Pd6Cu2B [Fm-3m]
functional: r2SCAN meta-GGA
enthalpy of formation: -0.15 eV per atom